DFT results

With rev-vdW-DF2, we obtain for the band of the free N-H stretch of weakly hydrogen-bonded NH2 bonded to Hf and Si (one mode per cell) at the reacting site after the step N-H* + Hf(NEtMe)4 → N-Hf(NEtMe)3* + HNEtMe on NH2-functionalized (101) face of α-cristobalite SiO2 (4.9 groups/nm²) (1.6 nm² supercell) (remark: such values missed their lab check in r2SCAN+rVV10; one of several forms of this termination; the product may have lower forms) a harmonic normal-mode frequency of 3343 cm-1.
With r2SCAN+rVV10, we obtain for H2 adsorbed on a full inhibitor layer of ethanethiol (bound by EtSH → C2H5S* + ½ H2; 6.1 per nm²) on clean Cu(111) (1.48 nm² surface unit cell) (remark: this method missed its lab check on layers' densities and losses) a molecular adsorption energy (negative if bound) of -0.03 eV.
With LAK on r2SCAN geometries, we obtain for a Ga atom (neighbours O at 1.80, 1.85 and 1.89 Å; nearest metal Ga at 2.59 Å; 1.95 Å from the defect) with the most spin in its sphere at an O vacancy holding one H (charge 0; as H on metal; the missing O was bonded to 3 Ga; nearest metals Ga at 1.9 Å, Ga at 1.9 Å, Ga at 2.0 Å, Ga at 3.6 Å and Zn at 3.7 Å) in Ga-Zn-O in the amorphous phase (Ga:Zn at. ratio 5:1) (remark: not checked against measurements; a learned potential made the glass; the isotropic part lacks core polarization; this form is never the stable one in HSE06) a Fermi contact term of the ⁶⁹Ga nucleus of 1238 MHz, a ⁶⁹Ga principal hyperfine coupling (smallest in magnitude) of 1177 MHz, a principal ⁶⁹Ga hyperfine coupling constant of intermediate magnitude of 1181 MHz and a principal value of A(⁶⁹Ga) with the largest magnitude of 1354 MHz.
With r2SCAN-D4//ωB97X-D3(BJ), we obtain for the gas-phase dissociation LaMe2(OH) → LaMe(OH) + CH3 (remark: not checked against measurements) a dissociation energy at 0 K of 2.38 eV.
Calculations on the reaction N-H* + HfI4 → N-HfI3* + HI at a full inhibitor layer of acetylacetone (enol) (bound by Hacac + NH2* → C5H7O2* + NH3; 3.4 per nm²), less one molecule per cell, on amorphous Si3N4 surface with 4.3 NH2 nm⁻² and 4.3 NH nm⁻² (1.16 nm² surface unit cell) with r2SCAN+rVV10 (remark: not checked against measurements; from a constrained structure, not a true saddle; its edge-sharing tetrahedra may be unusually reactive; one patch of a glass that a learned potential made; the slab has a lower form) yield an energy of the transition state with respect to the separated reactants of 1.35 eV, an energy barrier with respect to the adsorbed state of 3.02 eV and a ΔE_TS = E_TS(with inhibitor) − E_TS(without inhibitor), best site on each surface of 2.70 eV.
Calculations on Mg-Ta co-doped h-BN-like GaN (25% Mg, 12.5% Ta of cation sites), constrained to be planar (fully relaxed Ga30Mg12Ta6N48 supercell, one special quasi-random structure) with DFT (PBEsol) (remark: the same calculation in HSE06 missed its lab check) yield a theoretical bandgap energy (counting any defect levels) of 1.3 eV.
With r2SCAN meta-GGA, we obtain for the N–Si complex (NO–SiHf) in m-HfO2 (charge -1, at a 4-fold site of O, C1 symmetry, local vibrational mode: the 2nd highest of 2) (remark: its lab check passed, but had no case like this; may lie within the host's longitudinal optical band) a mode frequency (harmonic) of 841 cm-1, a harmonic frequency with the defect's ²⁸Si replaced by ³⁰Si of 838 cm-1 and a harmonic wavenumber after ¹⁴N → ¹⁵N isotopic substitution at the defect N atom of 835 cm-1.
With PBE0-D3(BJ)//ωB97X-D3(BJ), we obtain for the gas-phase dissociative electron attachment e⁻ + AlCl2(PH3) → AlCl(PH3) + Cl⁻ (remark: not checked against measurements) a thermochemical threshold E_th(0 K) of 0.04 eV.
With r2SCAN+rVV10, we obtain for the reaction nPrCOOH → C4H7O* + O* + H* (in which further bonds part too; nPrCOOH = butanoic acid) on clean W(110) (1.13 nm² surface unit cell) (remark: this method missed its lab check on barriers; the adsorbed molecule has a nearly broken bond) an energy barrier with respect to the adsorbed state of 0.61 eV.
With r2SCAN-D4//ωB97X-D3(BJ), we obtain for the gas-phase dissociative electron attachment e⁻ + AuCl2 → AuCl + Cl⁻ (remark: not checked against measurements) a thermochemical threshold E_th(0 K) of -0.55 eV.
Calculations on Pca2₁ ZrO2 with 6.25% Yb on cation sites, compensated by vacancies on 1.56% of O sites (fully relaxed Zr30Yb2O63 supercell, one special quasi-random structure) with r2SCAN+rVV10 yield a cell volume normalised by the number of cation sites of 34.17 Å3 and an average anion off-centring along the polar direction, relative to the fluorite sites of 0.270 Å.
With PBEsol (partly with r2SCAN force constants) + T-matrix and Boltzmann transport, we obtain for substitutional W on the B site (WB) in zinc blende BP (1 × 10^20 defects per cm^3, each with charge +1 and 2 unpaired electrons, no phonon scattering by free carriers) (remark: the same calculation in r2SCAN missed its lab check on dopants that give free carriers; leaves out scattering by the defect's spin or reorientation; from a small supercell, whose images affect the defect strongly) a lattice thermal conductivity κ_L at room temperature for a boundary mean free path of 20 nm of 24.1 W/m·K, a lattice thermal conductivity κ_L at room temperature for a boundary mean free path of 100 nm of 48.9 W/m·K and a lattice thermal conductivity κ_L at room temperature for a boundary mean free path of 1000 nm of 72.7 W/m·K.
With ωB97X-D3(BJ), we obtain for gaseous GeCl2(thf)⁻ (doublet, in loosely held pieces, anion of: dichloro(tetrahydrofuran)germanium) a zero-point energy of 3.281 eV.
With rev-vdW-DF2, we obtain for SiH2Cl adsorbed on the Si-terminated TiSi(210) surface (b < c < a) (remark: this method missed its lab check) a formation energy taking SiH4(g), HCl(g) and H2(g) as reference states of -1.96 eV.
Calculations on the reaction in water of the OH⁻ anion with the silicon nitride model compound Si(NH2)2F-NH2 to break the Si–N bond (3 extra explicit H2O, [etchant] = 1 M, associative pathway) with PBE0-D3(BJ)/SMD//B3LYP-D4 (remark: this method missed its lab check; ωB97M-V's Si-N barriers are far below those from measured etch rates) yield a free energy of activation ΔG_act (25 °C, max. rise from reactants or any prior minimum) of 64.2 kJ/mol and a log10 of the pseudo-first-order Eyring rate constant per bond in s⁻¹ at 25 °C and 1 mol/L etchant of 1.6.
Calculations on aluminum and tantalum co-doped tetragonal-phase HfO2 (P42/nmc), at 6.25% and 6.25% of cation sites, respectively (coherent with the (001) plane of the polar phase at -2% biaxial strain, in its own most stable orientation, one SQS supercell (Hf28Al2Ta2O64)) with r2SCAN meta-GGA (remark: not checked against measurements; the tetragonal cell is distorted, and is tetragonal only on average) yield an average ion-clamped dielectric constant ε_∞ of 4.62.
Calculations on solid C10H36N10Si2 (SMILES CN(C)N[SiH](NN(C)C)N(N(C)C)[SiH](NN(C)C)NN(C)C) (molecular crystal, space group P-1, 4 formula units per primitive cell) with rev-vdW-DF2 yield a mass per unit volume of 1.135 g/cm3.
Calculations on a substrate-free ZrO2 film with a thickness of 8 cation layers, cut parallel to the (111) plane of the polar Pca21 crystal (polar c axis, optimized in-plane lattice constants, as-cut surface areas used, unpassivated) with r2SCAN+rVV10 (remark: not checked against measurements) yield an E(parent bulk) − E(monoclinic P21/c bulk) of 34.8 meV per cation and a vacuum level on the side the polarization points toward minus that on the opposite side of -2.71 eV.
Calculations on a 5-layer stack of WS2 in AbA BcB CaC AcA BaB stacking (atomic planes listed from the bottom, A/B/C for anions and a/b/c for cations) with rev-vdW-DF2 with spin-orbit coupling (remark: not checked against measurements) yield a ⟨φ⟩_2 − ⟨φ⟩_1 (layer averages of the electrostatic potential at the atoms, numbered from the lowest layer) of -51.8 mV, a ⟨φ⟩_3 − ⟨φ⟩_2 (layer averages of the electrostatic potential at the atoms, numbered from the lowest layer) of -60.8 mV, a ⟨φ⟩_4 − ⟨φ⟩_3 (layer averages of the electrostatic potential at the atoms, numbered from the lowest layer) of -0.1 mV and a ⟨φ⟩_5 − ⟨φ⟩_4 (layer averages of the electrostatic potential at the atoms, numbered from the lowest layer) of 51.9 mV.
With optB88-vdW//rev-vdW-DF2, we obtain for the reaction AlH(CH3)2* + RuF5* → AlH(CH3)2F* + RuF4* on the Al-terminated RuAl(100) surface (remark: this method puts whole depositions too far uphill) a reaction energy with each species adsorbed separately of -2.13 eV.
Calculations on vacancy-mediated migration of Mo in cubic RuTi (space group Pm-3m) (occupying the Ti lattice site, associated with a missing Ti atom) with r2SCAN meta-GGA yield a Bader charge on Mo at the saddle point of 0.68 e, a magnetic moment of Mo at the transition state of 0.0 μ_B, a saddle-point relaxation volume of 0.2 Å3 and a minimum Mo-Ru distance at the transition state of 2.38 Å.
Calculations on the F–F complex (F_i–F_i) in hexagonal GaN (most stable configuration of each charge state) with HSE06 hybrid DFT (remark: not checked against measurements) yield a formation energy relative to the unstrained crystal at -1.5% hydrostatic volume strain, charge -1, Fermi energy at the valence band edge of 306 meV, a formation energy relative to the unstrained crystal at +1.5% hydrostatic volume strain, charge -1, Fermi energy at the valence band edge of -295 meV, a formation energy at -2% (001) biaxial strain relative to the unstrained crystal, charge state -1, Fermi level at the valence band maximum of 251 meV, a formation energy at +2% (001) biaxial strain relative to the unstrained crystal, charge state -1, Fermi level at the valence band maximum of -394 meV, a change in defect formation energy at -1% strain under uniaxial stress along [100] for charge state -1, most favorable orientation, Fermi level at the VBM of -5 meV and a change in defect formation energy at +1% strain under uniaxial stress along [100] for charge state -1, most favorable orientation, Fermi level at the VBM of -86 meV.
Calculations on BF3 adsorbed on Si(100)-(2×1), with one F on each dimer atom (coverage 0.85 per nm², intact) with RPBE-D3//r2SCAN+rVV10 (remark: not checked against measurements) yield an adsorption energy (negative if bound) of -0.04 eV.
Calculations on the abstraction NbF5(g) + SiCl3(g) → NbF4(g) + SiCl3F(g) with transition-state theory with Eckart tunneling on ωB97M-V//ωB97X-D3(BJ) (remark: not checked against measurements) yield a decadic logarithm of the reaction rate constant in cm³ per molecule per second at 100 °C in the high-pressure limit of -16.3, a decadic logarithm of the reaction rate constant in cm³ per molecule per second at 200 °C in the high-pressure limit of -16.1, a decadic logarithm of the reaction rate constant in cm³ per molecule per second at 300 °C in the high-pressure limit of -15.9 and a decadic logarithm of the reaction rate constant in cm³ per molecule per second at 400 °C in the high-pressure limit of -15.7.